DFT results

At the a collision-limit estimate on ωB97M-V//PBE0-D3(BJ) with Lindemann falloff level, the gas-phase reaction AlH(CH3)Cl → AlH(CH3) + Cl (remark: not checked against measurements) shows a log10 of an upper bound on the rate constant in s⁻¹ (300 °C, in 100 Pa of N2) of -30.6. At the a collision-limit estimate on PBE0-D3(BJ) with Lindemann falloff level, the gas-phase reaction WOF → WO + F (remark: not checked against measurements; spin-orbit coupling is treated only roughly; a ground state's spin is unsure) shows a log10 of an upper bound on the rate constant in s⁻¹ (300 °C, in 100 Pa of N2) of -42.9. At the a collision-limit estimate on PBE0-D3(BJ) with Lindemann falloff level, the gas-phase reaction MoO2F → MoO2 + F (remark: not checked against measurements) shows a log10 of an upper bound on the rate constant in s⁻¹ (300 °C, in 100 Pa of N2) of -36.9. At the a collision-limit estimate on ωB97M-V//PBE0-D3(BJ) with Lindemann falloff level, the gas-phase reaction Al(CH3)ClI → Al(CH3)I + Cl (remark: not checked against measurements) shows a log10 of an upper bound on the rate constant in s⁻¹ (300 °C, in 100 Pa of N2) of -29.0. According to a collision-limit estimate on PBE0-D3(BJ) with Lindemann falloff, the gas-phase reaction AlH2(CH3CH(CH3)O) → AlH2 + CH3CH(CH3)O (remark: not checked against measurements) has a log10 of an upper bound on the rate constant in s⁻¹ (300 °C, in 100 Pa of N2) of -23.3. At the a collision-limit estimate on ωB97M(2)//PBE0-D3(BJ) with Lindemann falloff level, the gas-phase reaction Ni(dmap)2 → Ni(CH3NCH2CH(CH3)O)(dmap) + CH3 (dmap: 1-dimethylamino-2-propoxide) (remark: not checked against measurements; a ground state's spin is unsure) shows a log10 of an upper bound on the rate constant in s⁻¹ (300 °C, in 100 Pa of N2) of -6.0. At the a collision-limit estimate on ωB97M-V//PBE0-D3(BJ) with Lindemann falloff level, the gas-phase reaction CH3N(CH3)CH2C(CH3)O → CH3C(CH2)O + N(CH3)2 (remark: not checked against measurements) shows a log10 of an upper bound on the rate constant in s⁻¹ (300 °C, in 100 Pa of N2) of -7.2. At the a collision-limit estimate on PBE0-D3(BJ) with Lindemann falloff level, the gas-phase reaction Al(CH3CH(CH2)CH3)2(CH3) → Al(CH3CH(CH2)CH3)(CH3) + CH3CH(CH2)CH3 (remark: not checked against measurements) shows a log10 of an upper bound on the rate constant in s⁻¹ (300 °C, in 100 Pa of N2) of -8.0. According to a collision-limit estimate on PBE0-D3(BJ) with Lindemann falloff, the gas-phase reaction PtCl2(CO)2 → PtCl(CO)2 + Cl (remark: not checked against measurements) has a log10 of an upper bound on the rate constant in s⁻¹ (300 °C, in 100 Pa of N2) of -11.6. According to a collision-limit estimate on r²SCAN-D4//PBE0-D3(BJ) with Lindemann falloff, the gas-phase reaction Al(MeCp)(CH3)2 → Al(CH3)2 + MeCp (remark: not checked against measurements) has a log10 of an upper bound on the rate constant in s⁻¹ (300 °C, in 100 Pa of N2) of -8.3. At the a collision-limit estimate on ωB97M(2)//PBE0-D3(BJ) with Lindemann falloff level, the gas-phase reaction Mo((CH3)3CN)2(N(CH3)2)2 → Mo((CH3)3CN)2(N(CH3)2) + N(CH3)2 (remark: not checked against measurements) shows a log10 of an upper bound on the rate constant in s⁻¹ (300 °C, in 100 Pa of N2) of -8.6. At the a collision-limit estimate on ωB97M(2)//PBE0-D3(BJ) with Lindemann falloff level, the gas-phase reaction CH2CHCHCH2 → CH2CHCCH2 + H (remark: not checked against measurements) shows a log10 of an upper bound on the rate constant in s⁻¹ (300 °C, in 100 Pa of N2) of -21.0. At the a collision-limit estimate on ωB97M(2)//PBE0-D3(BJ) with Lindemann falloff level, the gas-phase reaction Ta(CH3O)5 → TaO(CH3O)4 + CH3 (remark: not checked against measurements) shows a log10 of an upper bound on the rate constant in s⁻¹ (300 °C, in 100 Pa of N2) of -15.2. According to a collision-limit estimate on PBE0-D3(BJ) with Lindemann falloff, the gas-phase reaction CH3CH(CH3)NC(CH3)NC(CH3)CH3 → CH3C(CH3)NC(CH3)N + CH3CHCH3 (remark: not checked against measurements) has a log10 of an upper bound on the rate constant in s⁻¹ (300 °C, in 100 Pa of N2) of -7.1. At the a collision-limit estimate on ωB97M(2)//PBE0-D3(BJ) with Lindemann falloff level, the gas-phase reaction MoOCl4 → MoCl4 + O (remark: not checked against measurements) shows a log10 of an upper bound on the rate constant in s⁻¹ (300 °C, in 100 Pa of N2) of -26.2. At the a collision-limit estimate on ωB97M(2)//PBE0-D3(BJ) with Lindemann falloff level, the gas-phase reaction cyclo[C(CH3)CH2CH2CHCHCH] → cyclo[C(CH3)CH2CHCHCHCH] + H (remark: not checked against measurements) shows a log10 of an upper bound on the rate constant in s⁻¹ (300 °C, in 100 Pa of N2) of -12.2. According to a collision-limit estimate on ωB97M(2)//PBE0-D3(BJ) with Lindemann falloff, the gas-phase reaction AlF3 → AlF2 + F (remark: not checked against measurements) has a log10 of an upper bound on the rate constant in s⁻¹ (300 °C, in 100 Pa of N2) of -43.4. At the a collision-limit estimate on ωB97M(2)//PBE0-D3(BJ) with Lindemann falloff level, the gas-phase reaction Ir(cod)Cp → Ir(cyclo[CH2CH2CHCHCH2CHCHCH])Cp + H (cod: 1,5-cyclooctadiene) (remark: not checked against measurements) shows a log10 of an upper bound on the rate constant in s⁻¹ (300 °C, in 100 Pa of N2) of -17.7. According to a collision-limit estimate on ωB97M(2)//PBE0-D3(BJ) with Lindemann falloff, the gas-phase reaction TiCl3 → TiCl2 + Cl (remark: not checked against measurements) has a log10 of an upper bound on the rate constant in s⁻¹ (300 °C, in 100 Pa of N2) of -25.4. At the a collision-limit estimate on r²SCAN-D4//PBE0-D3(BJ) with Lindemann falloff level, the gas-phase reaction AlF → Al + F (remark: not checked against measurements) shows a log10 of an upper bound on the rate constant in s⁻¹ (300 °C, in 100 Pa of N2) of -53.0. According to a collision-limit estimate on ωB97M(2)//PBE0-D3(BJ) with Lindemann falloff, the gas-phase reaction Ta(CH3)3Cl2 → Ta(CH3)3Cl + Cl (remark: not checked against measurements) has a log10 of an upper bound on the rate constant in s⁻¹ (300 °C, in 100 Pa of N2) of -20.5. At the a collision-limit estimate on PBE0-D3(BJ) with Lindemann falloff level, the gas-phase reaction Al(hfac)Cl2 → Al(hfac)Cl + Cl (hfac: hexafluoroacetylacetonate) (remark: not checked against measurements) shows a log10 of an upper bound on the rate constant in s⁻¹ (300 °C, in 100 Pa of N2) of -22.5. According to a collision-limit estimate on CCSD(T)//PBE0-D3(BJ) with Lindemann falloff, the gas-phase reaction Cu(P(CH3)3)(acac) → Cu(P(CH3)3) + acac (acac: acetylacetonate) (remark: not checked against measurements) has a log10 of an upper bound on the rate constant in s⁻¹ (300 °C, in 100 Pa of N2) of -20.2. At the a collision-limit estimate on r²SCAN-D4//PBE0-D3(BJ) with Lindemann falloff level, the gas-phase reaction CH3NHCCH → CHCNH + CH3 (remark: not checked against measurements) shows a log10 of an upper bound on the rate constant in s⁻¹ (300 °C, in 100 Pa of N2) of -4.6.